Calculated properties

At the DFT (r2SCAN) level, the sodium silver bismuth sulfide Na2AgBiS4 in #112 (P-4 order with 67% unlike pairs) shows a theoretical density of 3.711 g cm⁻³, a nearest-neighbor distance averaged over all atoms of 2.553 Å, an a of 6.229 Å and a c of 11.33 Å.
According to r2SCAN+rVV10, Re3SSe5 in #8 has a theoretical density of 9.009 g cm⁻³, a nearest-neighbor distance averaged over all atoms of 2.443 Å, an a of 13.94 Å, a b of 3.178 Å, a c of 8.540 Å and a β (conventional cell) of 106.2 °.
At the DFT-PBEsol level, the Fe-Co-Ni-Pd compound FeCo2NiPd in #1 shows a theoretical density of 9.786 g cm⁻³ and a nearest-neighbor distance averaged over all atoms of 2.446 Å.
According to DFT (r2SCAN), La4VP2Se in P2/m (remark: not the ground state) has a theoretical density of 5.370 g cm⁻³, a nearest-neighbor distance averaged over all atoms of 3.005 Å, an a of 7.540 Å, a b of 4.238 Å, a c of 7.569 Å and a β (conventional cell) of 107.1 °.